Calculated properties

With PBE+D3(BJ), we obtain for monoclinic As2O7Zn2 (space group C2/m, #12) ((010) in-plane biaxial strain of -1.2%) an average electron effective mass of 0.27 mₑ.